| Crystal | Functional | Result |
|---|---|---|
| Σ19(331) boundary in copper | PET-MAD (a learned potential) | boundary energy 0.912 J/m²; excess volume 0.260 Å |
| Ir Σ13(134) grain boundary | r²SCAN | boundary energy 1.85 J/m²; excess volume 0.339 Å; specific resistance 0.6383 fΩ m² |
| (10-14) ruthenium grain boundary in its second structural form | PET-MAD (a learned potential, grain ang: 20, relaxed ang: 14) | boundary energy 1.57 J/m²; excess volume 0.237 Å |
| (310) symmetrical tilt boundary (Σ = 5) in molybdenum | r²SCAN (VASP, on a learned potential's structure, coarse mesh) | boundary energy 1.82 J/m² |